DFT results

HSE06+D3(BJ) gives MgAu2F8 (C2/m) (remark: without LO-TO splitting) a highest zone-center phonon frequency of 639 cm-1.

DFT (PBEsol) gives BaBe2As2 (I4/mmm) (remark: without LO-TO splitting) a highest zone-center phonon frequency of 510 cm-1.

rVV10 gives SnPb2O4 (P1) (remark: without LO-TO splitting) a highest zone-center phonon frequency of 615 cm-1.

GAM predicts that HfMnCoGe (F-43m) (remark: without LO-TO splitting) has a highest zone-center phonon frequency of 281 cm-1.

Stillinger-Weber (force field) gives Hg3ZnS2Te2 (Pmm2) (+1.2% equibiaxial strain in (001)) (remark: without LO-TO splitting) a highest zone-center phonon frequency of 403 cm-1.

r2SCAN meta-GGA predicts that Rb2CaThTe4 (P2/m) (remark: without LO-TO splitting) has a highest zone-center phonon frequency of 178 cm-1.

DFT (PBEsol) gives Cd3AsClI2 (Pm) (remark: without LO-TO splitting) a highest zone-center phonon frequency of 240 cm-1.

vdW-DF2 gives SnNI (P4/nmm) (remark: without LO-TO splitting) a highest zone-center phonon frequency of 521 cm-1.

HSE06 hybrid DFT predicts that FeIr7 (Fm-3m) (15 GPa) (remark: not the ground state; without LO-TO splitting) has a highest zone-center phonon frequency of 239 cm-1.

DFT (PBEsol) predicts that Sn2Ge3S2Se3 (R3m) (remark: doubtful: it relaxed to a cell whose proportions differ from the given one's by over 8%; without LO-TO splitting) has a highest zone-center phonon frequency of 239 cm-1.

DFT-LDA predicts that GePb5C2 (Pmm2) (remark: without LO-TO splitting) has a highest zone-center phonon frequency of 579 cm-1.

DFT-LDA gives Ag2ZnSnTe4 (I-4) (+2.25% biaxial strain in the (001) plane) (remark: without LO-TO splitting) a highest zone-center phonon frequency of 181 cm-1.